DFT results

Task: estimate the PBEsol result for MgIn2SnN4 (magnesium indium tin nitride) (I-42m, No. 121).
Answer: elastic stiffness constant C13 112.9 GPa, elastic stiffness constant C33 169.8 GPa, elastic stiffness constant C44 86.78 GPa, VRH Poisson's ratio 0.314, polycrystalline longitudinal sound velocity 5.830 km s⁻¹ and transverse acoustic velocity vT in polycrystalline form 3.034 km s⁻¹

Q: What does PBEsol give for TiCu2Pt (P4mm)?
A: The elastic stiffness constant C13 is 164.2 GPa, the elastic stiffness constant C33 is 208.6 GPa, the elastic stiffness constant C44 is 107.4 GPa, the isotropically averaged Drude plasma energy is 4.612 eV, the bare in-plane plasma frequency ωp,ab is 4.717 eV and the free-carrier plasma energy in the c direction is 4.396 eV.